When Fe3Co2Ni (P-3m1, #164) (biaxial ε_∥ = +0.75%, (0001) plane) is calculated with EAM (force field), the energy relative to the unstrained cell is 1.477 meV/atom and the mean in-plane stress, positive in tension is 2.700 GPa. We ran PBEsol on Cd2Zn2S3Se (P3m1, #156) (biaxial ε_∥ = +1%, (0001) plane) and found that its energy relative to the unstrained cell is 1.526 meV/atom and its mean in-plane stress, positive in tension is 1.070 GPa. When Ga3AlSb4 (Amm2) (+2% uniaxial strain along [010], other dimensions held) is calculated with PET-MAD-S 1.6 (machine-learned potential), the energy relative to the unstrained cell is 3.262 meV/atom and the uniaxial stress, positive in tension is 1.782 GPa. When Ga5AlN6 (R3) is calculated with PBEsol, the lowest optical phonon at the zone centre (negative if imaginary) is 143.2 cm⁻¹, the mean electronic relative permittivity is 5.629, the long-wavelength refractive index (mean over directions) is 2.373 and the birefringence (extraordinary less ordinary index) is 0.038.